[DFT (r2SCAN)] Ba2CuPdO4 (space group P21/m): formation energy = -1.82 eV per atom